DFT results

Task: estimate the DFT-r2SCAN result for a Cd substitutional on Ag in AgAuGa2Se4 (I-4) (1 of 5 replaced).
Answer: substitution energy E_sub 0.09 eV

Q: What does DFT (LDA) give for a Pb substitutional on Mo in beta-Ge2Mo (with 20% lead)?
A: The D(E) averaged from about 0.4 eV below to about 0.4 eV above E_F is 0.420 states/eV per atom.